First-principles data

Formula, Symmetry, Theory, Result
Ba7Mg2Au2, No. 65, r²SCAN, net spin magnetic moment including spin–orbit interaction 0.16 μB per formula unit
BaNiRh2, R3m, r²SCAN, average Bader charge of Ba 1.26 e; average Bader charge of Ni -0.18 e; average Bader charge of Rh -0.54 e
SrNbO3, No. 167, r²SCAN, ρλ along the worst axis 14.8 ×10⁻¹⁶ Ω m²
TlTbCdCl6, No. 163, r2SCAN+rVV10, electron effective mass 0.79 mₑ
Tm3Ni7B2, No. 194, r²SCAN, ρλ along the worst axis 23.7 ×10⁻¹⁶ Ω m²
Cs4BrClF2, No. 10, r2SCAN+rVV10 shifted to the HSE06 gap, refractive index extrapolated to infinite wavelength 1.61; high-frequency dielectric constant ε∞ 2.58; real part of the complex refractive index at 589 nm 1.62; Δn (long-wavelength limit) 0.020; birefringence Δn at 589 nm 0.022; Vd 49
ScMo2Al, No. 216, HSE, theoretical band gap 0.00 eV
SrAu2Sn2, I4/mmm, r²SCAN, DOS(EF) (with SOC) 0.41 per eV per atom